When TaV4N5 (space group C2, monoclinic) is calculated with DFT-r2SCAN, the density is 8.39 g/cm³, the cohesive energy is 6.39 eV/atom and the states at Fermi level is 0.082 per eV per atom.
We ran DFT-r2SCAN on LaCuSi (space group P6_3/mmc, hexagonal) and found that its density is 5.93 g/cm³, its energy above competing phases is -41 meV/atom, its cohesive energy is 4.83 eV/atom and its states at Fermi level is 0.29 per eV per atom.